Within MACE-MPA-0 (machine-learned potential), HgMg3S2Se2 [P3m1] is found to have a GH of 17.44 GPa, a Young's modulus (Voigt–Reuss–Hill average) of 46.78 GPa, a C11 of 75.74 GPa, a C12 of 41.99 GPa, a C13 of 31.96 GPa and a C33 of 78.46 GPa.